Within r²SCAN, orthorhombic LaIrCu (space group Imma) is found to have a phonon-limited resistivity at 300 K along the best direction in r2SCAN of 41.39 μΩ cm, a ratio of the highest to the lowest resistivity by direction in r2SCAN of 1.31, a phonon-limited resistivity at 77 K by Ziman's formula in r2SCAN of 9.88 μΩ cm, a rise of the phonon-limited resistivity with temperature at 300 K in r2SCAN of 0.343 % per K, a Drude lifetime of the electrons at 300 K in r2SCAN of 9.8 fs and a plasma energy in r2SCAN of 3.27 eV.
Within r²SCAN, orthorhombic Sm₂Pd₄Ga₃ (space group Cmce) is found to have a phonon-limited resistivity at 300 K along the best direction in r2SCAN of 87.46 μΩ cm.
Within r²SCAN, trigonal Hf₃MoZn₂ (space group P-3m1) is found to have a phonon-limited resistivity at 300 K along the best direction in r2SCAN of 50.17 μΩ cm, a ratio of the highest to the lowest resistivity by direction in r2SCAN of 1.02, a phonon-limited resistivity at 77 K by Ziman's formula in r2SCAN of 9.03 μΩ cm, a rise of the phonon-limited resistivity with temperature at 300 K of 0.353 % per K, a Drude lifetime of the electrons at 300 K in r2SCAN of 9.0 fs and a plasma energy in r2SCAN of 3.27 eV.
cubic HfZr₃C₄ (space group Pm-3m) was studied in r²SCAN, where its phonon-limited resistivity at 300 K along the best direction in r2SCAN equals 16.79 μΩ cm, its ratio of the highest to the lowest resistivity by direction in r2SCAN equals 1.00, its phonon-limited resistivity at 77 K by Ziman's formula in r2SCAN equals 0.93 μΩ cm, its rise of the phonon-limited resistivity with temperature at 300 K in r2SCAN equals 0.507 % per K, its Drude lifetime of the electrons at 300 K in r2SCAN equals 30.1 fs and its plasma energy in r2SCAN equals 3.11 eV.
monoclinic CsAu₂Sn₂ (space group C2/m) was studied in r²SCAN, where its phonon-limited resistivity at 300 K along the best direction in r2SCAN equals 20.41 μΩ cm, its ratio of the highest to the lowest resistivity by direction in r2SCAN equals 8.23, its phonon-limited resistivity at 77 K by Ziman's formula in r2SCAN equals 6.59 μΩ cm, its rise of the phonon-limited resistivity with temperature at 300 K in r2SCAN equals 0.340 % per K, its Drude lifetime of the electrons at 300 K in r2SCAN equals 12.3 fs and its plasma energy in r2SCAN equals 3.68 eV.
Within r²SCAN, cubic La₆TbSe₈ (space group Fm-3m) is found to have a phonon-limited resistivity at 300 K along the best direction in r2SCAN of 35.29 μΩ cm.
ScNiRhSi3 (space group I4/mmm) was studied in r²SCAN, where its phonon-limited resistivity at 300 K along the best direction in r2SCAN equals 32.34 μΩ cm.
Within r²SCAN, rhombohedral ScHf₅N₅ (space group R3m) is found to have a phonon-limited resistivity at 300 K along the best direction in r2SCAN of 32.89 μΩ cm, a ratio of the highest to the lowest resistivity by direction in r2SCAN of 1.05, a phonon-limited resistivity at 77 K by Ziman's formula in r2SCAN of 3.86 μΩ cm, a rise of the phonon-limited resistivity with temperature at 300 K of 0.424 % per K, a Drude lifetime of the electrons at 300 K in r2SCAN of 8.3 fs and a plasma energy in r2SCAN of 4.20 eV.
Within r²SCAN, Tm4Ir7Ge6 (space group Im-3m) is found to have a phonon-limited resistivity at 300 K along the best direction in r2SCAN of 39.41 μΩ cm.
rhombohedral Mg₂Ti₅C₃ (space group R-3m) was studied in r²SCAN, where its phonon-limited resistivity at 300 K along the best direction in r2SCAN equals 14.16 μΩ cm.
Within r²SCAN, SrPd2Zn3 (space group P6/mmm) is found to have a phonon-limited resistivity at 300 K along the best direction in r2SCAN of 7.56 μΩ cm, a ratio of the highest to the lowest resistivity by direction in r2SCAN of 2.39, a phonon-limited resistivity at 77 K by Ziman's formula in r2SCAN of 2.40 μΩ cm, a rise of the phonon-limited resistivity with temperature at 300 K in r2SCAN of 0.348 % per K, a Drude lifetime of the electrons at 300 K in r2SCAN of 10.3 fs and a plasma energy in r2SCAN of 6.22 eV.
Within r²SCAN, monoclinic PdAu₂Pb₂ (space group C2/c) is found to have a phonon-limited resistivity at 300 K along the best direction in r2SCAN of 28.18 μΩ cm, a ratio of the highest to the lowest resistivity by direction in r2SCAN of 1.30, a phonon-limited resistivity at 77 K by Ziman's formula in r2SCAN of 7.84 μΩ cm, a rise of the phonon-limited resistivity with temperature at 300 K in r2SCAN of 0.337 % per K, a Drude lifetime of the electrons at 300 K in r2SCAN of 6.0 fs and a plasma energy in r2SCAN of 4.95 eV.